{"formula": "triclinic Ba₂Ti₁₁O₂₄", "sg": "#1", "xc": "HSE06", "calculated band gap with SOC [eV]": 4.36}
{"formula": "orthorhombic Cu₂Au₃Ga", "sg": "#65", "xc": "r2SCAN", "reflectivity (450 nm) [%]": 53, "reflectivity (550 nm) [%]": 61, "reflectivity (633 nm) [%]": 81, "reflectivity (650 nm) [%]": 83}
{"formula": "monoclinic Ti₂VO₅(OH)", "sg": "#14", "xc": "r2SCAN+U", "distance to the convex hull [meV/atom]": 12, "density [g/cc]": 4.15}
{"formula": "trigonal CsRbNaAs", "sg": "#164", "xc": "r2SCAN+rVV10 shifted to the HSE06 gap", "RI at 589 nm (polarization ⊥ c)": 3.04, "refractive index along the c axis at 589 nm": 2.98}
{"formula": "triclinic C₂₈H₃₂N₁₆", "sg": "#2", "xc": "r2SCAN+rVV10", "occupation n_2p per C atom": 2.9, "VBM-referenced center of mass of the occupied C 2p partial DOS [eV]": -4.67, "occupation n_1s per H atom": 0.7, "VBM-referenced center of mass of the occupied H 1s partial DOS [eV]": -4.94, "occupation n_2p per N atom": 3.1, "VBM-referenced center of mass of the occupied N 2p partial DOS [eV]": -4.34}
{"formula": "tetragonal Mg₂Ni₅ZnB₂", "sg": "#127", "xc": "r2SCAN", "ε1 at 633 nm": -5.8, "ε2 at 633 nm": 17}
{"formula": "orthorhombic NaCuHfSe₃", "sg": "#62", "xc": "r2SCAN", "bandgap pressure coefficient αP [meV/GPa]": -23.9, "calculated bandgap volume deformation potential αV [eV]": 0.84, "calculated direct band gap deformation potential ∂Eg,dir/∂ln V [eV]": 0.84, "modulus of hydrostatic compression [GPa]": 35.1}
{"formula": "rhombohedral Tl₂PbTe₂", "sg": "#166", "xc": "HSE06", "calculated VBM–CBM gap [eV]": 0.77}
{"formula": "monoclinic Ac₂Fe₂Ge₂N", "sg": "#12", "xc": "r2SCAN", "plasma frequency ωp [eV]": 1.40, "root-mean-square Fermi velocity [×10⁵ m/s]": 2.57, "electrical resistivity times electron MFP [×10⁻¹⁶ Ω m²]": 70.5, "minimum plasma frequency [eV]": 1.24, "ωp,max [eV]": 1.63, "resistivity × MFP along the best axis [×10⁻¹⁶ Ω m²]": 58.7}
{"formula": "SrAg3Ni4O12", "sg": "Im-3", "xc": "r2SCAN+U", "small-sphere absorption in water over the 400–700 nm range [μm²/μm³]": 17, "small-sphere absorption in water over the 700–1350 nm range [μm²/μm³]": 13}
{"formula": "NbNi15Cu4", "sg": "P4/mmm", "xc": "r2SCAN", "average partial charge on niobium by Bader partitioning [e]": 1.28, "average partial charge on nickel by Bader partitioning [e]": -0.10, "average partial charge on copper by Bader partitioning [e]": 0.04}
{"formula": "monoclinic Cs₃Ce₂NpTe₆", "sg": "#12", "xc": "r2SCAN+rVV10", "size of the spin moment per cerium atom with spin-orbit interaction included [Bohr magnetons]": 1.03, "size of the spin moment per neptunium atom with spin-orbit interaction included [Bohr magnetons]": 3.71}